DFT results

DFT (r2SCAN) gives a sulfur dopant on a germanium site in zinc-blende GeSi (ordered cell, neutral defect) (remark: rough, as its electronic state depends on the k-points) an off-centre shift of sulfur relative to the lattice site of 0.02 Å.